Calculated properties

Task: estimate the r2SCAN result for Mg3Zr4 (I4/mmm).
Answer: theoretical bandgap 0.0 eV